Q: What does r2SCAN give for the Mo_Ru-O_i pair in Ru (P63/mmc) (supercell of 96 sites, d_pair = 1.92 Å, no host neighbors in common, CN(O–Ru) = 3)?
A: The shortest O-Ru distance is 1.87 Å.